DFT results

With PBEsol, we obtain for Cu2CdSiSe4 (space group I-4) ((001) biaxial strain, ε = +1.2%) a unit-cell edge length a of 5.677 angstrom, a lattice parameter c of 11.06 angstrom, a ρ of 5.437 g cm⁻³, an average distance from each atom to its closest neighbor of 2.385 angstrom, a minimum first-shell distance around Cd of 2.614 angstrom and a maximum distance from Cd to its first-shell neighbors of 2.614 angstrom.